DFT results

When SrThBr₆ in R3̄ (under biaxial strain of -2% in the (0001) plane) is calculated with r2SCAN (remark: without LO-TO splitting), the top zone-centre optical mode is 188 cm-1.
When HfZr₂ in P6/mmm (under biaxial strain of -1.5% in the (0001) plane) is calculated with r2SCAN (remark: without LO-TO splitting), the top zone-centre optical mode is 169 cm-1.
We ran r2SCAN on Ba₂SSe in R3̄m (remark: without LO-TO splitting) and found that its top zone-centre optical mode is 190 cm-1.
When 4H-elemental silver in P6₃/mmc (+2% equibiaxial strain in (0001), other strain components zero) is calculated with optB88-vdW (remark: without LO-TO splitting), the top zone-centre optical mode is 173 cm-1.
We ran r2SCAN on YAu2Al in Fm-3m (on the lattice of YAu2In) (remark: without LO-TO splitting) and found that its top zone-centre optical mode is 164 cm-1.
When La3In2Ga in P-3m1 (-1.5% uniaxial strain along [11-20]) is calculated with HSE06 (remark: without LO-TO splitting), the top zone-centre optical mode is 146 cm-1.
We ran PBEsol on CaAgRhH₆ in F4̄3m (uniaxial [001] strain of -1.5%) (remark: without LO-TO splitting) and found that its top zone-centre optical mode is 1906 cm-1.
When Ga₅AlP₂As₄ in R3 (uniaxial [11̄00] strain of +2.4%) is calculated with PBEsol (remark: without LO-TO splitting), the top zone-centre optical mode is 402 cm-1.
We ran r²SCAN+D4 on CsZnBiF₆ in P312 (remark: without LO-TO splitting) and found that its top zone-centre optical mode is 438 cm-1.
When RbNaAg2Te2 in P-3m1 is calculated with vdW-DF3-opt2 (remark: without LO-TO splitting), the top zone-centre optical mode is 156 cm-1.
We ran PBEsol on WNi₃Zn₂ in P4/mmm (remark: without LO-TO splitting) and found that its top zone-centre optical mode is 263 cm-1.
We ran PBEsol on Ruddlesden-Popper K₃Zn₂F₇ (remark: without LO-TO splitting) and found that its top zone-centre optical mode is 426 cm-1.
We ran LDA on Sn3TeSe5 in R3 (remark: without LO-TO splitting) and found that its top zone-centre optical mode is 234 cm-1.
When Mn₆SSe₂Te₃ in Pm is calculated with r2SCAN (remark: not the ground state; without LO-TO splitting), the top zone-centre optical mode is 275 cm-1.
We ran PET-OMat-S (machine-learned potential) on Mg₂Ti₃Ag in P4/mmm (remark: without LO-TO splitting) and found that its top zone-centre optical mode is 291 cm-1.
We ran PET-OMat-S (machine-learned potential) on Al₃BP₃N in Pmm2 (remark: without LO-TO splitting) and found that its top zone-centre optical mode is 697 cm-1.